Relaxed structures from a DFT study of Lu on Hf's site next to Nb on Hf's site in HfO2 (P21/c)

They can include metastable forms, forms that only their symmetry keeps from distorting, and reference structures, such as a clean host or a free molecule. Many lattices were held, and may come from another functional. Learned potentials proposed many of the starting structures, and made any amorphous part.

A supercell with the defect (46 Hf, 1 Lu, 1 Nb and 96 O atoms, charge +1, net moment 1 μB), relaxed in HSE06:
144
Lattice="-4.2489 10.3633 -5.2169 4.2489 10.3633 5.2169 11.0918 -5.1816 -5.2374" pbc="T T T"
Lu 7.734 5.33 -8.97
O 6.165 6.57 -7.869
O 6.605 3.814 -7.701
O 6.648 9.071 -7.729
O 8.491 0.9 -7.053
O 8.479 11.202 -7.057
O 3.354 6.053 -7.037
O 8.579 6.108 -6.941
Hf 5.073 4.971 -6.754
Hf 5.055 10.164 -6.765
Hf 7.285 2.376 -6.319
Hf 2.189 7.558 -6.32
Hf 7.201 7.638 -6.272
O 9.02 8.585 -6.101
O 9.022 -1.706 -6.026
O 3.896 3.467 -6.021
O 8.988 3.555 -6.024
O -1.214 8.647 -6.02
O 3.911 8.642 -6.029
O 10.867 -3.884 -5.39
O 5.738 1.258 -5.353
O 0.636 6.431 -5.35
O 10.884 6.413 -5.36
O 10.843 11.587 -5.353
O 10.848 1.259 -5.349
O 5.71 6.437 -5.309
O 5.728 11.616 -5.348
O 0.599 11.651 -5.33
O 6.206 3.93 -5.1
O 1.103 9.123 -5.124
O 6.208 9.107 -5.118
O 8.054 1.724 -4.444
O 2.918 6.909 -4.411
O 8.027 6.901 -4.443
O 2.935 12.079 -4.439
O 8.038 12.074 -4.446
O -2.059 12.188 -4.367
Hf 9.76 7.967 -4.163
Hf 4.651 13.173 -4.15
Hf 9.744 13.163 -4.161
Hf 9.77 -2.382 -4.143
Hf 4.641 2.806 -4.145
Hf 9.751 2.824 -4.146
Hf -0.451 7.973 -4.15
Hf 4.623 7.987 -4.128
Nb -0.489 13.207 -4.129
Hf 6.867 0.218 -3.717
Hf 11.957 0.232 -3.723
Hf 1.757 5.388 -3.703
Hf 6.858 5.399 -3.691
Hf 11.995 5.399 -3.704
Hf 1.76 10.589 -3.721
Hf 6.867 10.586 -3.698
Hf 11.984 10.579 -3.714
Hf 6.871 15.763 -3.71
O 8.588 9.48 -3.453
O 8.587 -0.867 -3.427
O 3.468 4.297 -3.398
O 8.573 4.309 -3.411
O -1.522 9.459 -3.355
O 3.477 9.515 -3.431
O 3.467 14.665 -3.417
O 8.588 14.681 -3.431
O 10.416 6.516 -2.753
O 0.159 11.747 -2.773
O 5.302 1.337 -2.734
O 10.419 1.348 -2.748
O 0.204 6.51 -2.726
O 5.291 6.519 -2.713
O 5.3 11.7 -2.733
O 10.419 11.684 -2.748
O 5.301 16.883 -2.741
O 5.786 -1.331 -2.513
O 0.674 3.84 -2.49
O 5.78 3.855 -2.481
O 10.886 3.851 -2.521
O 0.765 9.016 -2.486
O 5.774 9.031 -2.509
O 10.899 9.024 -2.522
O 0.639 14.187 -2.523
O 5.782 14.211 -2.51
O 2.488 0.871 -1.786
O 7.604 0.884 -1.832
O 2.502 6.019 -1.804
O 7.613 6.065 -1.819
O 12.73 6.058 -1.835
O 2.467 11.226 -1.818
O 7.619 11.237 -1.835
O 2.493 16.401 -1.816
Hf 9.335 10.144 -1.555
Hf 4.211 -0.213 -1.533
Hf -0.904 4.969 -1.528
Hf 4.228 4.975 -1.53
Hf 9.326 4.97 -1.538
Hf -0.764 10.072 -1.517
Hf 4.211 10.153 -1.537
Hf -0.887 15.333 -1.518
Hf 4.223 15.328 -1.538
Hf 1.317 2.388 -1.097
Hf 6.432 2.374 -1.093
Hf 11.547 2.372 -1.107
Hf 1.358 7.528 -1.082
Hf 6.441 7.567 -1.089
Hf 11.56 7.561 -1.101
Hf 1.336 12.744 -1.078
Hf 6.438 12.737 -1.094
Hf 1.317 17.919 -1.086
O 3.083 3.439 -0.766
O 8.136 3.479 -0.804
O 13.231 3.467 -0.832
O 3.065 8.625 -0.809
O 8.155 8.651 -0.817
O 3.038 13.828 -0.807
O 4.888 6.426 -0.11
O 9.995 6.443 -0.133
O 4.867 11.619 -0.129
O 0.181 19.395 0.038
O 0.258 3.929 0.123
O 10.457 3.922 0.093
O 0.259 9.077 0.11
O 5.356 9.111 0.102
O 10.467 9.111 0.09
O 0.222 14.276 0.099
O 5.348 14.284 0.107
O 5.301 3.897 0.151
O 2.086 6.878 0.8
O 7.184 6.908 0.796
O 12.308 6.898 0.782
O 2.074 12.085 0.799
O 7.179 12.078 0.789
O 2.066 17.261 0.789
Hf 3.798 7.987 1.079
Hf 8.902 7.996 1.069
Hf 3.787 13.166 1.079
Hf 6.02 5.409 1.528
Hf 6.005 10.576 1.517
O 2.658 4.285 1.748
O 2.613 9.485 1.802
O 7.725 9.498 1.806
O 2.612 14.673 1.81
O 4.432 6.501 2.497
O 4.449 11.697 2.479
O 4.925 9.022 2.697
Hf 3.354 10.14 3.682
